Computed values

- C8H16CaO9P2 (No. 15): r²SCAN+rVV10 pressure coefficient of the band gap dE_g/dP -28.9 meV/GPa, computed ∂E_g/∂(ln V) 0.65 eV, computed rate of change of the minimum vertical gap with the natural logarithm of volume 0.67 eV, incompressibility K 22.4 GPa
- K3O3SV (No. 11): r2SCAN meta-GGA hole effective mass along the b axis 6.3 m_e, effective hole mass along a direction 13° from the a axis 23 m_e